Formula	Symmetry	System	Method	Mean electron mass [m_e]
C6H2B2Cl2Se4	No. 2	external pressure of 2 GPa	rVV10	1.06
Sr2SeI2	R-3m	-	LDA (VWN)	0.77